Computed values

[LDA] AlNbPt2 in P4/mmm: ΔHf = -0.85 eV per atom